Simulation summary

compound	space group	case	theory	remark	result
the gas-phase ion-pair formation e⁻ + Ni(MeCp) → Ni⁺ + MeCp⁻ + e⁻	-	-	PBE0-D3(BJ)//ωB97X-D3(BJ)	not checked against measurements	thermochemical reaction threshold ΔE(0 K) 8.83 eV
H-loss channel forming SiHClI⁻ in DEA to gaseous SiH₂ClI	-	-	ωB97M-V//ωB97X-D3(BJ)	not checked against measurements	thermochemical reaction threshold ΔE(0 K) 1.12 eV
amorphous InGaZnO_x (In/Ga/Zn molar ratio 2/1/1)	-	metal with a share of the trapped electrons at interstitial H (charge -1; with two electrons trapped on metals)	r²SCAN ΔSCF	not checked against measurements; a learned potential made the glass; without the cell's charged background, about 0.2 eV higher per unit of positive charge; some sites may ionize in a larger cell; some sites aren't minima in HSE06; most sites include a lasting rearrangement of the glass; most sites are probably less stable than at charge +1	site-averaged Ga 2p CLS (5 Ga sites, site BE minus mean Ga BE in the defect-free film) -0.44 eV; minimum Ga 2p core-level shift (CLS) across 5 Ga sites, referenced to the mean Ga binding energy in the defect-free film -0.78 eV; Ga 2p core-level binding energy shift relative to the Ga average in the defect-free film (maximum over 5 sites where the atom is Ga) -0.15 eV
cubic zirconium carbide	#225	copper diffusion by exchange with a vacancy, on Zr's site, paired with a vacancy of Zr	PBEsol on r²SCAN geometries	the same calculation in r2SCAN missed its lab check; a lower path may be missing	extrinsic diffusion activation energy (fixed vacancy concentration) 0.68 eV
gas-phase reaction SiI3OCH(CH2N(CH3)2)(CH3) → SiI3OC(CH2)(CH3) + HN(CH3)2	-	-	optB88-vdW//PBE0-D3(BJ)	not checked against measurements	ΔrH(298 K) 73.5 kJ/mol
gas-phase reaction TaCl5 + NH3 → TaCl4(NH2) + HCl	-	-	ωB97M-V//PBE0-D3(BJ)	not checked against measurements; the barrier from the reactants' complex may be much higher	enthalpy of activation at 298 K (one step, relative to separated reactants) 23.8 kJ/mol; ΔG‡ (298 K, 1 bar), one step, relative to separated reactants 67 kJ/mol; ΔG‡ (500 K, 1 bar), one step, relative to separated reactants 96 kJ/mol; ΔG‡ (700 K, 1 bar), one step, relative to separated reactants 125 kJ/mol
α-cristobalite SiO₂(101) surface with 4.9 single silanols/nm²	-	etch step (*O)2Si(OH)2 + H2O(g) → (*O)Si(OH)3 + *OH (H2O breaking the Si-O back bond, with a neighbouring group of the surface as the proton's relay; once the site has reacted with 1 H2O), 1.63 nm² cell	transition-state theory on HSE06-D3(BJ)//r²SCAN+rVV10	r2SCAN+rVV10 missed its lab check on barriers; a higher saddle may lie on the way	log₁₀[r(1 Torr, 25 °C)/s⁻¹] for reaction from the gas phase (r per free site) -21.5; log₁₀[r(1 Torr, 250 °C)/s⁻¹] for reaction from the gas phase (r per free site) -11.9; log₁₀[r(1 Torr, 600 °C)/s⁻¹] for reaction from the gas phase (r per free site) -6.7; log₁₀[k(25 °C)/s⁻¹] for reaction from the adsorbed complex -21.1; log₁₀[k(250 °C)/s⁻¹] for reaction from the adsorbed complex -7.2; log₁₀[k(600 °C)/s⁻¹] for reaction from the adsorbed complex 0.1
near-interface N vacancy in Si₄O₅N₂/Si(001)	-	2.1 Å into the amorphous Si4O5N2 from interface 1, at a site bonded to 3 Si	r2SCAN meta-GGA	one site in one model; the defect moves or rebonds away from this site; not converged with the cell's size; the same calculation in HSE06 missed its lab check	thermodynamic transition level ε(+1/0) relative to the Si valence band maximum 0.40 eV
bixbyite (Ia-3) Y₂O₃ with a hydroxylated (111) face carrying bridging OH at an areal density of 3.1 nm⁻²	-	surface Y atom (bonded to 5 O, and to C of the adsorbate; 1.3 Å below the adsorbate-free surface's top heavy atom) beside the adsorbed product of the step OH* + aniline → NHPh* + H2O, coverage 0.52 per nm²	r²SCAN+rVV10	the product may have lower forms	smallest bond length d(Y–O) 2.16 Å; longest Y-O bond distance 2.31 Å; surface–adsorbate Y–C bond length 2.87 Å
AlF₃(ads) → AlF₂(ads) + F(ads) on the Mo(110) surface	-	-	optB88-vdW//rev-vdW-DF2	the same calculation in rev-vdW-DF2 missed its lab check	intrinsic activation energy of the surface step, from the adsorbed reactant 0.53 eV; TS energy vs. gas-phase reactant -1.45 eV
the asymmetric 52° grain boundary (-8 -3 1)/(4 1 1) in θ-CuAl2	-	-	r²SCAN + Landauer transport	this method missed its lab check on pure metals' clean boundaries	specific resistance 1.07 fΩ m²; mean electron reflectivity seen from the (8̄ 3̄ 1) grain 49.7 %; mean electron reflectivity seen from the (4 1 1) grain 50.2 %; Landauer–Büttiker conductance per unit area 0.4673 ×10¹⁵ S/m²
interstitial O₂ in amorphous In-Zn-O (In:Zn = 1:3)	-	at a site beside a void where it rests at charge 0 as a triplet O2 molecule, with O bonded to no metal, and O bonded to Zn at 2.27 Å	HISS	a learned potential made the glass; not checked against measurements, and a related check on crystals missed; one site in one model; includes a lasting rearrangement of the glass	trap depth Ec − Et (2-/0) 1.09 eV; trap depth Ec − Et (2-/-) 0.76 eV
a single Ir adatom on graphene	-	-	r²SCAN+rVV10	-	nearest C neighbor distance at the minimum-energy binding site 2.06 Å; adsorption height at the most stable site, measured from the clean surface's topmost atom 2.18 Å; Bader charge at the most stable site 0.10 e; adatom local spin magnetic moment, magnitude, by Hirshfeld analysis at the energetically most favourable site 1.02 Bohr magnetons
non-polar orthorhombic (Pbcn) HfO2 with Mg on 3.12% of the cation sites and compensating vacancies on 1.56% of the O sites	-	clamped to the polar phase's (001) plane at -3% biaxial strain, in its own lowest orientation, one quasi-random Hf31MgO63 cell	r2SCAN meta-GGA	not checked against measurements	ΔE vs. polar Pca21 film -28.6 meV per formula unit
amorphous WO₃ slab with a surface OH density of 4.1 per nm², modeling the native oxide on tungsten	-	reaction [C4H12NSi]H* + Hf(NMe2)4 → [C4H12NSi]Hf(NMe2)3* + HNMe2 (Hf(NMe2)4 = tetrakis(dimethylamido)hafnium) at a full inhibitor layer of bis(dimethylamino)dimethylsilane (bound by SiMe2(NMe2)2 + 2 H* → SiC4H13N* + C2H7N; 2.0 per nm²), 1.46 nm² cell, gas at 10 Pa	transition-state theory on r²SCAN+rVV10	not checked against measurements; a structure isn't fully relaxed; from a constrained structure, not a true saddle; one patch of a glass that a learned potential made; other bonds change too; the reference layer relaxed to a lower form; with estimated vibrations	log10 of the site-normalized net reaction rate in s⁻¹ at 150 °C, with competing channels neglected -14.4; log10 of the site-normalized net reaction rate in s⁻¹ at 250 °C, with competing channels neglected -12.7; log10 of the site-normalized net reaction rate in s⁻¹ at 350 °C, with competing channels neglected -11.6
amorphous InGaZnO_x (In/Ga/Zn molar ratio 5/1/6)	-	O atom (bonded to 2 In and 1 Zn; 3.83 Å from the defect) at interstitial H (charge -1; as H on metal; nearest metals Zn at 1.7 Å, In at 2.0 Å, In at 2.6 Å, Zn at 3.0 Å and Ga at 3.1 Å)	HSE06 on r²SCAN geometries	such values missed their lab check; a learned potential made the glass; usually not the lowest form at this charge	¹⁷O C_Q 5.97 MHz